Relaxed structures from a DFT study of B on C's site at the perfect 60° dislocation in C (Fd-3m)

They can include metastable forms and reference structures, such as a clean host or a free molecule. Learned potentials proposed many of the starting structures, and made any amorphous part.

The defect in the dipole's cell (BC575, charge +1), relaxed in r2SCAN:
576
Lattice="12.0139 -12.4428 -0.6618 14.2418 12.4428 0.4701 0 0 10.0687" pbc="T T T"
C 15.667 -0.228 -0.066
C 17.018 0.341 -0.079
C 12.98 -10.642 0.025
C 14.507 -10.136 0.042
C 10.176 -2.403 0.029
C 14.492 -2.338 0.022
C 11.555 -1.851 -0.01
C 15.916 -1.789 0.022
C 10.147 -10.105 0.058
C 10.251 -8.562 0.098
C 14.615 -8.583 0.076
C 11.71 -8.052 0.081
C 16.133 -8.088 0.108
C 11.745 -6.506 0.091
C 16.152 -6.503 0.113
C 8.885 -6.011 0.147
C 13.197 -5.986 0.081
C 8.871 -4.509 0.132
C 13.164 -4.43 0.065
C 17.616 -4.362 0.133
C 10.269 -3.95 0.08
C 14.605 -3.9 0.064
C 7.421 -2.121 0.141
C 7.451 -6.494 0.221
C 17.644 -5.974 0.153
C 19.118 -3.783 0.178
C 19.041 -2.156 0.16
C 7.204 -0.682 0.197
C 6.017 -4.045 0.326
C 20.827 -1.667 0.309
C 4.583 -4.474 0.395
C 6.04 -2.59 0.36
C 25.502 -0.261 0.43
C 21.181 -0.128 0.37
C 22.691 0.306 0.434
C 3.329 -1.867 0.522
C 22.93 1.858 0.543
C 3.57 -0.315 0.631
C 0.76 0.253 0.635
C 5.08 0.117 0.695
C 20.218 2.578 0.704
C 20.24 4.034 0.739
C 21.675 4.463 0.669
C 5.438 1.659 0.755
C 18.806 6.484 0.843
C 19.054 0.669 0.866
C 7.2 2.148 0.905
C 18.836 2.109 0.923
C 7.139 3.772 0.884
C 8.642 4.351 0.932
C 17.386 4.499 0.932
C 8.614 5.959 0.913
C 17.372 6.001 0.917
C 10.331 1.779 1.045
C 11.759 2.331 1.046
C 16.078 2.396 1.036
C 11.651 3.891 1.002
C 15.986 3.942 0.985
C 13.092 4.421 1.001
C 13.06 5.978 0.984
C 10.106 6.494 0.952
C 14.512 6.497 0.974
C 14.549 8.043 0.984
C 10.125 8.08 0.956
C 11.644 8.574 0.99
C 16.007 8.552 0.966
C 11.758 10.128 1.024
C 16.113 10.096 1.007
C 13.282 10.633 1.041
C 9.232 -0.341 1.146
C 10.586 0.221 1.132
C 14.699 1.843 1.076
C 13.514 -0.262 1.182
C 17.863 -0.115 1.209
C 14.907 0.282 1.166
C 10.813 -10.629 1.295
C 12.301 -10.118 1.294
C 12.413 -8.569 1.329
C 13.899 -8.058 1.334
C 13.931 -6.5 1.343
C 10.999 -4.453 1.34
C 15.371 -4.407 1.341
C 12.417 -3.919 1.315
C 12.31 -2.362 1.269
C 16.737 -2.282 1.322
C 9.446 -1.92 1.284
C 13.716 -1.825 1.254
C 18.222 -1.669 1.348
C 9.56 -8.038 1.377
C 9.593 -6.517 1.391
C 18.393 -6.505 1.437
C 11.026 -5.994 1.356
C 15.407 -5.982 1.358
C 8.166 -4.051 1.417
C 16.841 -3.856 1.362
C 8.128 -2.584 1.359
C 6.731 -6.005 1.521
C 6.736 -4.53 1.534
C 19.875 -4.32 1.471
C 21.407 -3.824 1.542
C 21.489 -2.25 1.576
C 23.088 -1.778 1.627
C 20.502 0.52 1.585
C 3.89 -3.942 1.69
C 3.959 -2.425 1.74
C 5.363 -2.013 1.702
C 23.329 -0.234 1.681
C 24.845 0.264 1.702
C 22.278 2.409 1.837
C 7.129 -0.623 1.898
C 5.661 -0.498 1.935
C 1.42 -0.274 1.886
C 2.941 0.225 1.91
C 20.851 1.994 1.872
C 22.36 3.929 1.89
C 3.175 1.768 1.962
C 4.77 2.238 2.01
C 4.851 3.814 2.041
C 6.381 4.309 2.109
C 19.525 4.51 2.052
C 19.525 5.988 2.065
C 7.865 6.494 2.145
C 8.035 1.68 2.227
C 18.165 2.49 2.237
C 9.418 3.849 2.22
C 18.11 4.003 2.179
C 10.886 4.4 2.242
C 15.255 4.446 2.242
C 10.851 5.974 2.225
C 15.23 5.986 2.225
C 12.327 6.492 2.239
C 16.661 6.511 2.19
C 16.694 8.028 2.204
C 12.36 8.05 2.248
C 8.34 0.149 2.303
C 12.535 1.817 2.331
C 16.828 1.898 2.307
C 9.518 2.281 2.261
C 13.941 2.354 2.315
C 13.837 3.911 2.267
C 13.847 8.56 2.253
C 13.962 10.11 2.289
C 15.451 10.62 2.289
C 11.346 -0.289 2.425
C 12.736 0.254 2.41
C 17.112 0.353 2.444
C 12.978 -10.641 2.542
C 14.498 -2.336 2.537
C 11.554 -1.852 2.512
C 15.932 -1.785 2.54
C 15.714 -0.228 2.461
C 10.144 -10.105 2.57
C 14.504 -10.134 2.559
C 10.25 -8.561 2.614
C 14.614 -8.582 2.592
C 11.71 -8.052 2.597
C 16.133 -8.087 2.625
C 11.745 -6.506 2.608
C 16.152 -6.503 2.63
C 13.198 -5.986 2.598
C 13.164 -4.429 2.582
C 10.27 -3.953 2.603
C 14.607 -3.898 2.58
C 10.178 -2.405 2.551
C 7.384 -2.043 2.57
C 7.449 -6.501 2.741
C 8.886 -6.017 2.673
C 17.644 -5.973 2.67
C 8.873 -4.517 2.659
C 17.615 -4.361 2.651
C 19.117 -3.782 2.695
C 19.057 -2.152 2.674
C 6.02 -4.026 2.837
C 20.789 -1.67 2.823
C 4.585 -4.465 2.909
C 6.038 -2.552 2.862
C 25.504 -0.261 2.947
C 21.078 -0.129 2.868
C 22.665 0.311 2.935
C 3.337 -1.868 3.045
C 22.922 1.858 3.054
C 3.595 -0.321 3.164
C 5.181 0.118 3.232
C 0.757 0.253 3.152
C 20.219 2.541 3.236
C 21.672 4.454 3.189
C 5.471 1.66 3.277
C 20.237 4.015 3.261
C 7.196 2.142 3.423
C 7.141 3.773 3.404
C 8.641 4.351 3.448
C 17.384 4.508 3.439
C 8.613 5.964 3.43
C 17.372 6.007 3.426
C 18.808 6.49 3.357
C 18.874 2.032 3.528
C 16.076 2.398 3.547
C 11.649 3.89 3.519
C 15.986 3.944 3.496
C 13.092 4.42 3.518
C 13.06 5.977 3.501
C 10.105 6.494 3.469
C 14.512 6.497 3.491
C 14.549 8.043 3.502
C 10.124 8.079 3.475
C 11.644 8.573 3.507
C 16.009 8.552 3.485
C 11.757 10.127 3.54
C 16.116 10.096 3.529
C 10.54 0.219 3.638
C 10.321 1.775 3.56
C 14.699 1.844 3.587
C 11.755 2.327 3.563
C 13.283 10.632 3.557
C 9.144 -0.362 3.654
C 13.516 -0.261 3.689
C 14.907 0.281 3.674
C 10.81 -10.629 3.81
C 12.299 -10.118 3.811
C 12.412 -8.569 3.846
C 12.418 -3.919 3.832
C 12.312 -2.362 3.784
C 16.736 -2.29 3.838
C 9.427 -1.906 3.792
C 13.717 -1.825 3.768
C 17.914 -0.157 3.793
C 13.899 -8.058 3.851
C 9.564 -8.038 3.895
C 9.596 -6.52 3.909
C 13.93 -6.5 3.86
C 11.028 -5.995 3.874
C 15.406 -5.982 3.875
C 11.001 -4.454 3.857
C 15.371 -4.409 3.858
C 8.147 -4.014 3.919
C 16.839 -3.859 3.881
C 8.092 -2.5 3.861
C 18.221 -1.691 3.865
C 18.393 -6.503 3.955
C 6.732 -5.999 4.034
C 6.732 -4.521 4.046
C 19.874 -4.317 3.992
C 21.407 -3.822 4.06
C 21.49 -2.246 4.092
C 23.087 -1.777 4.137
C 3.898 -3.94 4.209
C 5.407 -2.005 4.227
C 23.32 -0.234 4.189
C 24.841 0.265 4.213
C 20.597 0.487 4.165
C 19.127 0.612 4.201
C 3.98 -2.419 4.262
C 1.417 -0.273 4.398
C 2.932 0.225 4.419
C 20.895 2.001 4.397
C 22.299 2.415 4.358
C 22.368 3.932 4.409
C 5.757 -0.532 4.513
C 3.174 1.769 4.473
C 4.771 2.242 4.523
C 4.851 3.816 4.556
C 6.381 4.311 4.626
C 19.522 4.519 4.564
C 19.526 5.994 4.578
C 18.129 2.574 4.738
C 9.416 3.845 4.736
C 18.091 4.041 4.682
C 10.85 5.973 4.742
C 15.231 5.985 4.743
C 7.865 6.495 4.662
C 16.664 6.507 4.708
C 16.698 8.028 4.722
C 8.035 1.657 4.756
C 12.536 1.817 4.846
C 16.808 1.912 4.813
C 9.516 2.272 4.778
C 13.943 2.353 4.831
C 13.839 3.91 4.784
C 10.885 4.398 4.759
C 15.258 4.444 4.759
C 12.327 6.491 4.756
C 12.359 8.05 4.765
C 13.846 8.56 4.77
C 13.961 10.11 4.805
C 15.447 10.62 4.804
C 11.345 -0.29 4.934
C 8.392 0.106 4.891
C 12.739 0.254 4.918
C 17.019 0.34 4.949
C 11.555 -1.851 5.024
C 15.666 -0.228 4.965
C 12.98 -10.642 5.059
C 10.147 -10.105 5.092
C 14.507 -10.136 5.076
C 10.251 -8.561 5.133
C 14.615 -8.583 5.11
C 11.71 -8.052 5.115
C 16.133 -8.088 5.142
C 11.746 -6.506 5.125
C 16.152 -6.503 5.148
C 13.198 -5.986 5.116
C 13.164 -4.43 5.099
C 10.269 -3.95 5.115
C 14.606 -3.9 5.098
C 10.176 -2.403 5.063
C 14.493 -2.339 5.051
C 15.918 -1.789 5.054
C 8.886 -6.011 5.181
C 17.644 -5.973 5.188
C 8.871 -4.509 5.166
C 17.616 -4.361 5.17
C 19.116 -3.782 5.219
C 19.037 -2.153 5.187
C 7.421 -2.121 5.175
C 7.204 -0.682 5.232
C 7.451 -6.494 5.256
C 20.828 -1.667 5.347
C 4.583 -4.474 5.429
C 6.017 -4.045 5.36
C 6.04 -2.59 5.394
C 21.18 -0.128 5.406
C 25.502 -0.261 5.464
C 22.691 0.305 5.468
C 3.329 -1.867 5.556
C 22.93 1.857 5.578
C 3.57 -0.315 5.666
C 5.08 0.117 5.729
C 0.76 0.253 5.669
C 20.217 2.578 5.739
C 21.675 4.463 5.704
C 5.438 1.659 5.789
C 20.24 4.034 5.773
C 19.049 0.67 5.9
C 7.2 2.148 5.939
C 7.139 3.772 5.918
C 8.615 5.959 5.945
C 18.806 6.483 5.877
C 18.836 2.109 5.958
C 11.651 3.891 6.036
C 15.987 3.941 6.019
C 8.642 4.351 5.963
C 13.092 4.421 6.035
C 17.386 4.499 5.967
C 13.06 5.977 6.018
C 17.372 6.001 5.952
C 10.106 6.493 5.986
C 14.512 6.497 6.008
C 14.549 8.043 6.018
C 10.125 8.08 5.993
C 11.644 8.574 6.023
C 16.007 8.552 6.001
C 16.113 10.096 6.041
C 10.331 1.779 6.079
C 14.699 1.842 6.109
C 11.759 2.331 6.08
C 16.079 2.394 6.069
C 11.758 10.128 6.056
C 13.283 10.633 6.073
C 9.232 -0.341 6.18
C 13.514 -0.262 6.215
C 17.851 -0.114 6.226
C 10.586 0.221 6.166
C 14.908 0.282 6.199
C 10.814 -10.629 6.329
C 12.301 -10.118 6.328
C 12.418 -3.919 6.349
C 12.311 -2.361 6.303
C 16.738 -2.273 6.347
C 9.446 -1.92 6.318
C 13.719 -1.825 6.287
C 12.413 -8.568 6.363
C 13.9 -8.058 6.368
C 9.56 -8.038 6.411
C 9.593 -6.516 6.425
C 13.931 -6.499 6.377
C 11.026 -5.994 6.391
C 15.408 -5.981 6.392
C 10.999 -4.453 6.374
C 15.374 -4.405 6.375
C 16.845 -3.853 6.399
C 8.128 -2.584 6.394
C 18.195 -1.643 6.352
C 18.394 -6.507 6.472
C 19.876 -4.335 6.512
C 8.166 -4.051 6.451
C 6.731 -6.005 6.555
C 6.736 -4.53 6.568
C 21.408 -3.824 6.579
C 21.502 -2.245 6.616
C 20.504 0.518 6.623
C 3.89 -3.943 6.724
C 5.363 -2.013 6.736
C 23.091 -1.779 6.657
C 23.332 -0.233 6.715
C 24.845 0.264 6.735
C 3.959 -2.425 6.775
C 7.129 -0.623 6.933
C 1.42 -0.274 6.92
C 2.941 0.225 6.944
C 20.851 1.993 6.905
C 22.279 2.409 6.871
C 22.36 3.929 6.924
C 5.661 -0.498 6.969
C 3.175 1.767 6.996
C 4.769 2.238 7.044
C 4.851 3.813 7.075
C 6.381 4.308 7.143
C 19.525 4.509 7.087
C 19.525 5.988 7.099
C 18.109 4.002 7.214
C 7.868 6.489 7.175
C 16.661 6.51 7.224
C 16.694 8.028 7.238
C 8.34 0.149 7.337
C 8.035 1.68 7.261
C 16.828 1.896 7.341
C 9.518 2.281 7.295
C 13.942 2.354 7.349
C 18.165 2.488 7.272
C 9.418 3.849 7.254
C 13.837 3.911 7.302
C 10.886 4.4 7.276
C 15.255 4.445 7.276
C 10.851 5.974 7.259
C 15.23 5.986 7.259
C 12.327 6.491 7.273
C 12.36 8.05 7.282
C 13.847 8.56 7.287
C 13.961 10.11 7.322
C 15.45 10.62 7.323
C 12.737 0.253 7.444
C 12.535 1.817 7.365
C 11.556 -1.852 7.546
C 11.346 -0.289 7.459
C 15.714 -0.228 7.495
C 17.109 0.352 7.476
C 12.978 -10.641 7.576
C 10.146 -10.103 7.604
C 14.503 -10.135 7.594
C 10.251 -8.56 7.648
C 14.614 -8.583 7.627
C 11.71 -8.051 7.631
C 11.746 -6.505 7.642
C 13.198 -5.985 7.633
C 13.166 -4.428 7.616
C 10.27 -3.953 7.637
C 14.609 -3.897 7.615
C 10.178 -2.405 7.585
C 14.501 -2.334 7.571
C 7.384 -2.043 7.605
C 15.935 -1.783 7.574
C 16.132 -8.089 7.659
C 16.152 -6.506 7.665
C 8.886 -6.017 7.707
C 17.64 -5.977 7.704
C 8.873 -4.517 7.694
C 17.624 -4.37 7.687
C 19.124 -3.814 7.732
B 19.086 -2.137 7.707
C 7.449 -6.501 7.775
C 4.585 -4.465 7.944
C 6.02 -4.026 7.872
C 6.038 -2.552 7.896
C 20.81 -1.658 7.863
C 21.1 -0.129 7.905
C 25.504 -0.261 7.982
C 22.669 0.317 7.97
C 3.337 -1.868 8.079
C 22.926 1.859 8.088
C 3.595 -0.321 8.199
C 0.757 0.253 8.186
C 21.673 4.454 8.223
C 5.181 0.118 8.266
C 5.471 1.66 8.311
C 20.219 2.54 8.271
C 20.237 4.014 8.296
C 7.141 3.772 8.438
C 18.808 6.49 8.392
C 7.196 2.142 8.457
C 15.986 3.944 8.531
C 8.642 4.351 8.483
C 17.384 4.507 8.474
C 8.615 5.961 8.464
C 13.059 5.977 8.535
C 17.371 6.006 8.46
C 10.106 6.493 8.504
C 14.512 6.497 8.526
C 14.549 8.043 8.537
C 10.125 8.078 8.51
C 11.644 8.573 8.541
C 16.008 8.552 8.519
C 10.321 1.776 8.594
C 14.699 1.844 8.622
C 18.874 2.029 8.563
C 11.756 2.328 8.598
C 16.077 2.396 8.583
C 11.649 3.89 8.554
C 13.092 4.42 8.552
C 11.758 10.126 8.575
C 16.115 10.096 8.563
C 13.282 10.632 8.592
C 9.144 -0.362 8.689
C 13.517 -0.261 8.724
C 10.54 0.22 8.672
C 14.907 0.281 8.709
C 10.811 -10.629 8.845
C 12.3 -10.118 8.845
C 12.313 -2.362 8.819
C 9.427 -1.906 8.826
C 13.719 -1.825 8.803
C 17.906 -0.159 8.842
C 12.412 -8.569 8.88
C 13.899 -8.059 8.886
C 9.565 -8.037 8.929
C 9.596 -6.52 8.943
C 13.931 -6.5 8.895
C 11.028 -5.995 8.908
C 15.407 -5.983 8.909
C 11.001 -4.454 8.891
C 15.373 -4.408 8.892
C 12.419 -3.919 8.866
C 16.842 -3.858 8.914
C 8.092 -2.5 8.895
C 16.737 -2.284 8.882
C 18.192 -1.674 8.932
C 18.394 -6.506 8.989
C 19.875 -4.332 9.02
C 8.147 -4.014 8.954
C 6.732 -5.999 9.068
C 6.732 -4.521 9.08
C 21.408 -3.822 9.092
C 21.504 -2.241 9.122
C 3.898 -3.94 9.243
C 23.089 -1.778 9.176
C 23.323 -0.233 9.224
C 24.842 0.266 9.248
C 20.601 0.485 9.197
C 19.127 0.608 9.234
C 3.98 -2.419 9.296
C 5.407 -2.005 9.262
C 1.416 -0.273 9.432
C 20.895 2 9.432
C 22.3 2.415 9.392
C 22.368 3.932 9.443
C 5.757 -0.532 9.548
C 2.931 0.225 9.453
C 3.173 1.768 9.507
C 4.771 2.241 9.557
C 4.851 3.815 9.591
C 19.522 4.519 9.599
C 19.526 5.994 9.612
C 18.091 4.04 9.716
C 6.381 4.311 9.661
C 7.868 6.491 9.702
C 16.664 6.507 9.742
C 8.035 1.657 9.79
C 9.516 2.273 9.813
C 18.129 2.573 9.773
C 9.416 3.845 9.771
C 13.839 3.91 9.819
C 10.885 4.398 9.794
C 15.257 4.444 9.794
C 10.851 5.973 9.776
C 15.231 5.986 9.777
C 12.327 6.491 9.791
C 12.359 8.05 9.8
C 16.698 8.028 9.756
C 13.846 8.56 9.805
C 13.96 10.11 9.84
C 15.447 10.62 9.839
C 8.392 0.106 9.925
C 12.536 1.817 9.881
C 16.807 1.913 9.852
C 13.943 2.353 9.866
C 11.345 -0.29 9.969
C 12.739 0.255 9.953
